[DFT (r2SCAN)] As2 Ba1 O8 Zn2 [No. 14]: C11 = 91.6 GPa, C12 = 45.8 GPa, C13 = 51.6 GPa, C22 = 96.3 GPa, C23 = 36.3 GPa, C33 = 59.8 GPa
[DFT (r2SCAN)] Al6 Ca1 Pt4 [No. 187]: C11 = 198 GPa, C12 = 116 GPa, C13 = 120 GPa, C33 = 185 GPa, C44 = 56.5 GPa
[r²SCAN+rVV10] Cu1 Hg1 In1 Te3 [No. 8]: C11 = 81.9 GPa, C12 = 29.2 GPa, C13 = 35.5 GPa, C22 = 77.3 GPa, C23 = 37.6 GPa, C33 = 71.7 GPa
[DFT (r2SCAN)] Co1 La4 Ru1 [No. 14]: C11 = 68.7 GPa, C12 = 30.8 GPa, C13 = 36.0 GPa, C22 = 62.3 GPa, C23 = 33.0 GPa, C33 = 78.4 GPa
[DFT (r2SCAN)] YbAuSb [P63mc]: C11 = 119 GPa, C12 = 84.2 GPa, C13 = 45.5 GPa, C33 = 71.4 GPa, C44 = 37.8 GPa
[r²SCAN+rVV10] Pt2 Te3 [No. 166]: C11 = 167 GPa, C12 = 63.0 GPa, C13 = 37.2 GPa, C33 = 55.5 GPa, C44 = 36.0 GPa, C14 = 20.1 GPa
[DFT (r2SCAN)] La2CuSi3 [Fmmm]: C44 = 69.0 GPa, C55 = 78.5 GPa, C66 = 68.4 GPa
[DFT (r2SCAN)] Hf3 Mn2 S8 [No. 12]: C11 = 88.2 GPa, C12 = 29.9 GPa, C13 = 42.3 GPa, C22 = 135 GPa, C23 = 46.5 GPa, C33 = 132 GPa
[r²SCAN+rVV10] C12H20CuN12Na2O18 [No. 2]: C44 = 29.3 GPa, C55 = 16.9 GPa, C66 = 8.7 GPa, C14 = -0.1 GPa, C15 = 0.4 GPa, C16 = 1.7 GPa
[r²SCAN+U] (VO)2P2O7 [Pbcn]: C44 = 51.3 GPa, C55 = 49.5 GPa, C66 = 117 GPa
[DFT (r2SCAN)] Mn2 Te4 Ti1 [No. 12]: C44 = 20.2 GPa, C55 = 24.7 GPa, C66 = 29.4 GPa, C15 = -1.4 GPa, C25 = 2.0 GPa, C35 = 4.3 GPa
[r²SCAN+rVV10] Ca6 N1 P3 [No. 148]: C15 = 5.7 GPa
[r²SCAN+rVV10] As1 La6 Si2 Te3 [No. 12]: C44 = 62.5 GPa, C55 = 30.6 GPa, C66 = 25.0 GPa, C15 = 17.4 GPa, C25 = -9.2 GPa, C35 = -7.5 GPa
[DFT (r2SCAN)] Al1 Au1 Eu1 [No. 62]: C44 = 41.5 GPa, C55 = 23.7 GPa, C66 = 23.5 GPa
[r²SCAN+rVV10] Cd2ZnTe3 [Cc]: C46 = -6.2 GPa
[r²SCAN+rVV10] Ba1 Ge1 Se4 Sr1 [No. 11]: C46 = -3.0 GPa